First-principles data

At the DFT-r2SCAN level, Sn3Ti2Zr4C3 (C2/c) shows a Bader partial charge averaged over Zr sites of 1.61 e, a Bader partial charge averaged over Ti sites of 1.49 e, a Bader partial charge averaged over Sn sites of -0.97 e and a Bader partial charge averaged over C sites of -2.18 e. At the r2SCAN+rVV10 level, PtCoS4 (P2/m) shows a Bader partial charge averaged over Co sites of 0.78 e, a Bader partial charge averaged over Pt sites of 0.50 e and a Bader partial charge averaged over S sites of -0.32 e. At the r2SCAN+U level, K2Fe(TeO4)2·2H2O (P-1) shows a Bader partial charge averaged over K sites of 0.89 e, a Bader partial charge averaged over Fe sites of 1.55 e, a Bader partial charge averaged over H sites of 0.64 e, a Bader partial charge averaged over Te sites of 3.14 e and a Bader partial charge averaged over O sites of -1.22 e. According to DFT-r2SCAN, Ce3MgAlS7 (P63) has a Bader partial charge averaged over Ce sites of 1.93 e, a Bader partial charge averaged over Mg sites of 1.69 e, a Bader partial charge averaged over Al sites of 2.35 e and a Bader partial charge averaged over S sites of -1.41 e. At the DFT-r2SCAN level, K2AgCu3F12 (Cm) shows a Bader partial charge averaged over K sites of 0.93 e, a Bader partial charge averaged over Ag sites of 1.29 e, a Bader partial charge averaged over Cu sites of 1.67 e and a Bader partial charge averaged over F sites of -0.68 e. According to DFT-r2SCAN, PaGaF6 (Fm-3m) has a Bader partial charge averaged over Ga sites of 0.98 e, a Bader partial charge averaged over Pa sites of 3.27 e and a Bader partial charge averaged over F sites of -0.71 e. At the DFT-r2SCAN level, SnLa4 (Imma) shows a Bader partial charge averaged over La sites of 0.43 e and a Bader partial charge averaged over Sn sites of -1.73 e. At the DFT-r2SCAN level, AlNi5Si2 (Pbam) shows a Bader partial charge averaged over Ni sites of -0.50 e, a Bader partial charge averaged over Al sites of 2.14 e and a Bader partial charge averaged over Si sites of 0.19 e. According to r2SCAN+rVV10, SnMgBaAs2 (Cmc21) has a Bader partial charge averaged over Ba sites of 1.36 e, a Bader partial charge averaged over Mg sites of 1.60 e, a Bader partial charge averaged over Sn sites of 0.35 e and a Bader partial charge averaged over As sites of -1.65 e. According to DFT-r2SCAN, Pd6GaSe2 (I4mm) has a Bader partial charge averaged over Pd sites of -0.06 e, a Bader partial charge averaged over Ga sites of 0.71 e and a Bader partial charge averaged over Se sites of -0.17 e. At the DFT-r2SCAN level, HfCd2PbO6 (R3) shows a Bader partial charge averaged over Pb sites of 2.17 e, a Bader partial charge averaged over Cd sites of 1.31 e, a Bader partial charge averaged over Hf sites of 2.72 e and a Bader partial charge averaged over O sites of -1.25 e. According to DFT-r2SCAN, Sc2Fe5CoB2 (P4/mbm) has a Bader partial charge averaged over Sc sites of 1.49 e, a Bader partial charge averaged over Fe sites of -0.11 e, a Bader partial charge averaged over Co sites of -0.44 e and a Bader partial charge averaged over B sites of -0.98 e. At the DFT-r2SCAN level, Ga2CuIr4Ni (P4/mmm) shows a Bader partial charge averaged over Ni sites of 0.44 e, a Bader partial charge averaged over Ir sites of -0.63 e, a Bader partial charge averaged over Cu sites of 0.35 e and a Bader partial charge averaged over Ga sites of 0.86 e. According to DFT-r2SCAN, Sc4CTe2Se (P2/m) has a Bader partial charge averaged over Sc sites of 1.61 e, a Bader partial charge averaged over C sites of -2.37 e, a Bader partial charge averaged over Te sites of -1.29 e and a Bader partial charge averaged over Se sites of -1.51 e. At the r2SCAN+rVV10 level, CsCuCdS2 (Cmme) shows a Bader partial charge averaged over Cs sites of 0.81 e, a Bader partial charge averaged over Cu sites of 0.34 e, a Bader partial charge averaged over Cd sites of 0.85 e and a Bader partial charge averaged over S sites of -1.00 e. According to r2SCAN+rVV10, Ac2BaI8 (C2/m) has a Bader partial charge averaged over Ba sites of 1.50 e, a Bader partial charge averaged over Ac sites of 2.05 e and a Bader partial charge averaged over I sites of -0.70 e.